First-principles data

1. zinc-blende ZnS (110) (F-43m), 9.5 Å film: WC computed Eg 2.3 eV; vs observed: bulk ZnS (zinc blende, F-43m): band gap = 3.7 eV
2. trigonal Ge2SbAlS5 (P3m1), sheet, 1 layer: HSE06@PBE computed Eg 1.0 eV